compound	case	method	remark	result
bare W(110) surface	reaction Mo(C6H6)2 → C12H11Mo* + H* (by C-H scission), 1.13 nm² supercell, gas pressure 10 Pa	transition-state theory on r2SCAN+rVV10	this method missed its lab check on sticking probabilities; crowded by its periodic images; the adsorbed molecule has a nearly broken bond	Arrhenius activation energy of the reaction from the adsorbed state at 250 °C 1.29 eV; log10 of the prefactor of the reaction from the adsorbed state in s⁻¹ at 250 °C 14.7; log k (base 10, k in s⁻¹) for the surface reaction from the adsorbed state at 250 °C 2.3
a 7-layer stack of MoSe2 in AbA BcB CaC AbA BcB CaC AbA stacking	sites lettered from the bottom, anions in capitals	rev-vdW-DF2	not checked against measurements	interlayer gap d between layers 1 and 2 from the bottom, measured between facing atomic planes 3.152 Å; interlayer gap d between layers 2 and 3 from the bottom, measured between facing atomic planes 3.153 Å; interlayer gap d between layers 3 and 4 from the bottom, measured between facing atomic planes 3.154 Å; interlayer gap d between layers 4 and 5 from the bottom, measured between facing atomic planes 3.154 Å; interlayer gap d between layers 5 and 6 from the bottom, measured between facing atomic planes 3.152 Å; interlayer gap d between layers 6 and 7 from the bottom, measured between facing atomic planes 3.152 Å